DFT results

crystal & case & functional & remark & result \\
\hline
cubic yttrium oxide & Oᵢ, M_tot = 0 μ_B at q = 0, M_tot = 1 μ_B at q = -1, metastable state at q = 0 & hybrid DFT (HSE06) & a lower electronic state was found; one charge is never the lowest (negative U); one vibration describes it poorly; from an extrapolated curve; such values missed their lab check & electron–phonon coupling strength (Huang–Rhys factor) in charge state -1, from the geometry of charge state 0 140 \\
A-type lanthanum oxide & Bi_{La}, N↑ − N↓ equivalent to 0 μB at q = +2 and 1 μB at q = +1 & HISS & one charge is never the lowest (negative U); one vibration describes it poorly; such values missed their lab check & electron–phonon coupling strength (Huang–Rhys factor) in charge state +2, from the geometry of charge state +1 71; effective mode energy in charge state +2, one-dimensional +2/+1 configuration coordinate 29 meV; electron–phonon coupling strength (Huang–Rhys factor) in charge state +1, from the geometry of charge state +2 51; effective mode energy in charge state +1, one-dimensional +2/+1 configuration coordinate 33 meV; spectral width of the emission at T = 0 K (e⁻ capture, initial q = +2) 0.43 eV \\